Computed values

bare Ta(110), C atom (in C14H17Ru; bonded to H, 2 C and Ru, and to Ta of the surface) of reacted Ru(EtCp)2 (split into C14H17Ru (on Ta) and H (on Ta)), coverage 0.81 per nm²; r2SCAN on r2SCAN+rVV10 geometries (remark: other products may be lower); Q_Bader of C (ground state): -0.36 e; C Bader charge (core-hole state, incl. hole charge): -1.26 e; Bader electrons gained by the adsorbate upon core-hole creation (overestimates the charge transfer): 0.73
(001)-oriented monoclinic ZrO2 after surface hydroxylation (7.5 × 10¹⁴ OH/cm² in bridging sites), C atom (in C5H7O2; bonded to H and 2 C) of reacted acetylacetone (enol) (split into C5H7O2 (on Zr) and H (on O)), at a coverage of 0.93/nm²; r2SCAN on r2SCAN+rVV10 geometries (remark: other products may be lower); Q_Bader of C (ground state): 0.13 e; C Bader charge (core-hole state, incl. hole charge): -1.25 e; Bader electrons gained by the adsorbate upon core-hole creation (overestimates the charge transfer): 0.13
Ta4N5 in I4/m, C trapped at a vacancy of N, the lowest of the inequivalent N sites, C next to 5 Ta; r²SCAN; net Bader charge of carbon: -1.81 e; C Bader volume: 11.9 Å³
clean GaN(10-10), C atom (in CHO2; bonded to H and 2 O) of reacted HCOOH (split into CHO2 (on Ga) and H (on N)), at a coverage of 1.01/nm²; r2SCAN on r2SCAN+rVV10 geometries (remark: other products may be lower); Q_Bader of C (ground state): 1.66 e